Calculated properties

TiW₄(110) surface (space group #87), 10.0 Å thick film
functional: HSE06
density of states within about 0.2 eV of the Fermi level: 0.664 states/eV per atom

HfMnIr2 (space group Fm-3m), (110) surface, 6.7 Å film
functional: HSE06
density of states within about 0.2 eV of the Fermi level: 0.343 states/eV per atom
spin polarisation near the Fermi level: -27.88 %
largest spin moment on one atom: 4.487 μB

Mg₄Sr(110) surface (space group #87), 5.1 Å thick film
functional: HSE06
density of states within about 0.2 eV of the Fermi level: 0.502 states/eV per atom

AuCuPd₄(101) surface (space group #123), 10.7 Å thick film
functional: WC
density of states within about 0.2 eV of the Fermi level: 1.353 states/eV per atom

HgBi2 (space group P-3m1), (10-10) surface, 7.8 Å film
functional: GGA-PBEsol
remark: doubtful
density of states within about 0.2 eV of the Fermi level: 0.392 states/eV per atom

NbW3 (space group Fm-3m), (110) surface, 4.5 Å film
functional: HSE06
density of states within about 0.2 eV of the Fermi level: 0.701 states/eV per atom

In₄PdZn(101) surface (space group #123), 7.4 Å thick film
functional: r²SCAN
density of states within about 0.2 eV of the Fermi level: 0.465 states/eV per atom

In₃Se₄ (space group #12)
functional: HISS
density of states within about 0.2 eV of the Fermi level: 0.135 states/eV per atom

AuTiZn₂, film, in (110) orientation,, roughly 9 angstroms thick
functional: r²SCAN
density of states within about 0.2 eV of the Fermi level: 0.549 states/eV per atom

BaPd2Al (space group Pmmn), (100) surface, 8.6 Å film
functional: v2-sregTM
density of states within about 0.2 eV of the Fermi level: 0.484 states/eV per atom

DyTl (space group Pm-3m)
functional: rev-vdW-DF2+U
density of states within about 0.2 eV of the Fermi level: 4.614 states/eV per atom
mean Fermi velocity: 1.018 10⁵ m/s
spin polarisation near the Fermi level: -82.79 %
largest spin moment on one atom: 4.662 μB

AgHfPd₂(110) surface (space group #123), 9.6 Å thick film
functional: r2SCAN+SOC
density of states within about 0.2 eV of the Fermi level: 0.405 states/eV per atom

LaScSe₂ (space group #166)
functional: r2SCAN+D3(BJ)+SOC
density of states within about 0.2 eV of the Fermi level: 0.579 states/eV per atom
mean Fermi velocity: 5.465 10⁵ m/s

MgNi6In5 (space group C2/m), (100) surface, 6.5 Å film
functional: HSE06
density of states within about 0.2 eV of the Fermi level: 0.388 states/eV per atom

Mg₂Rh(110) surface (space group #139), 8.9 Å thick film
functional: GGA-PBEsol
remark: doubtful
density of states within about 0.2 eV of the Fermi level: 0.477 states/eV per atom

Ag₂Pd₃Sn (space group #65)
functional: r2SCAN+SOC
density of states within about 0.2 eV of the Fermi level: 0.251 states/eV per atom